Simulation summary

Compound  System  Theory  Remark  Enthalpy at 298 K relative to the separated reactants [kJ/mol]
reactant complex of the gas-phase protolysis MoCp2Cl2 + HCOOH → Mo(HCOO)Cp2Cl + HCl  singlet state  PBE0-D3(BJ)//ωB97X-D3(BJ)  not checked against measurements  -54.1